Simulation summary

| Crystal | Case | Theory | Remark | Result |
|---|---|---|---|---|
| C54-TiSi₂(111) contact on Si(001) with Se_Si at the interface | at a coverage of 0.56 × 10¹⁴ atoms cm⁻² | r2SCAN | an idealized interface; this method failed its lab check | segregation energy from bulk Si -2.02 eV; energy change on moving the dopant from bulk C54-phase TiSi₂ to the interface -0.69 eV; change in electron barrier height upon doping 0.01 eV |
| YIr2 on diamond(111) | - | r2SCAN | - | γ_int 3.75 J/m2 |